First-principles data

VBaO₃Cl (Pnma, no. 62), 300 K | r2SCAN | median phonon group velocity (heat-carrying modes, κ_max direction): 3.4 km s⁻¹ | median τph (heat carriers, highest-κ direction): 0.92 ps
PuBr3-type neodymium(III) bromide | r²SCAN+rVV10 | Nd–Br nearest-neighbor distance: 2.91 Å
Sm3AuO6 (P-1) | HSE06 | electronic contribution to the dielectric constant: 4.41 | refractive index: 2.10 | birefringence magnitude: 0.276 | optical reflectivity at photon energies below Eg: 0.126 | electronic part of the polarisability (αel): 18.3 Å³ per formula unit
BaSnSeS (P63mc) | HSE06 | electronic contribution to the dielectric constant: 8.02 | refractive index: 2.83 | birefringence magnitude: 0.328 | optical reflectivity at photon energies below Eg: 0.228 | electronic part of the polarisability (αel): 22.1 Å³ per formula unit
BaFe3(PO4)3 (Imma) | r²SCAN+U and HSE06 | static relative permittivity: 9.6
ordered Mg₀.₂Cd₀.₈O (I4/m, no. 87) | r2SCAN | convex hull distance ΔE_hull: 45 meV per atom | E_coh per atom: 3.57 eV atom⁻¹ | crystal density: 7.44 g/cm³
AgScTe2 (R3m) | r²SCAN+rVV10 (remark: without LO-TO splitting) | highest-frequency Γ mode without LO–TO splitting: 246 1/cm
open-framework Si (Si24) (Cmcm), at 300 K | r2SCAN | κ-weighted median phonon group velocity for transport along the least conductive direction: 3.3 km s⁻¹ | median lifetime of the phonons responsible for heat conduction along the hardest heat-flow direction: 100 ps